With HSE06 on r²SCAN+rVV10 geometries, we obtain for a 4-layer stack of H-MoTe2 in AbA BcB CbC AcA stacking (sites lettered from the bottom, anions in capitals) (remark: not checked against measurements) a zone-center VBM energy with the top-side vacuum level set to zero of -5.104 eV, a VBM weight on layer 1 from the bottom of 7 %, a VBM weight on layer 2 from the bottom of 43 %, a VBM weight on layer 3 from the bottom of 43 %, a VBM weight on layer 4 from the bottom of 7 % and an energy of the conduction band bottom at 0.60 of the Γ-to-K line with the top-side vacuum level set to zero of -3.767 eV.
Calculations on monolayer H-WSTe (Te–W–S, Te side down) stacked on monolayer WSe2 in the AbA CbC configuration (stacking sequence read from the bottom up, capital letters denote anions, lattice-matched by strain) with rev-vdW-DF2 (remark: not checked against measurements) yield a valence-band maximum (VBM) vs. vacuum above the slab of -6.014 eV and an E_CBM − E_vac (top side) of -5.093 eV.
Calculations on a 5-layer stack of BN in Ab Ba Ab Ba Ab stacking (bottom-up stacking notation, uppercase anions) with rev-vdW-DF2 (remark: not checked against measurements) yield a valence-band maximum (VBM) vs. vacuum above the slab of -6.027 eV and an E_CBM − E_vac (top side) of -1.807 eV.
Calculations on a stack of α-In2Se3-type Ga2Se3 (fourfold side down), α-In2Se3-type Ga2Se3 (fourfold side down) and α-In2Se3-type Ga2Se3 (fourfold side up) (bottom to top) in AbBcA BaAcB AcBbA stacking (bottom-up stacking notation, uppercase anions) with HSE06 on r²SCAN+rVV10 geometries (remark: not checked against measurements) yield a valence band maximum at 0.32 of the way from Γ to M relative to the upper vacuum level of -5.269 eV, a VBM weight on layer 1 from the bottom of 0.00 %, a VBM weight on layer 2 from the bottom of 49 %, a VBM weight on layer 3 from the bottom of 51 %, an EC(Γ) − E_vac,top of -4.674 eV and a projected weight of the lowest-energy conduction band state on layer 1 from the bottom of 95 %.